Computed values

According to PBEsol, the (100) surface of CaMnRuGe2 (I-4m2) (6.0 Å film) has a net magnetic moment μ of 0.6 μB per atom. At the PBEsol level, CaFeGe<sub>2</sub>O<sub>6</sub> (#15) shows a net magnetic moment μ of 0.4 μB per atom. According to PBEsol, the (110) surface of CrGa<sub>6</sub>La<sub>2</sub> (#225) (6.3 Å thick film) (remark: not the ground state) has a net magnetic moment μ of 0.4 μB per atom. At the PBEsol level, SrFeB (P4/nmm) shows a net magnetic moment μ of 0.3 μB per atom.